When Al1 Ti2 V1 (Fm-3m) is calculated with r²SCAN + spin-orbit coupling, the spin magnetization is 0.32 T. We ran r²SCAN + spin-orbit coupling on Ni3 S4 V1 (P-43m) and found that its spin magnetization is 0.24 T.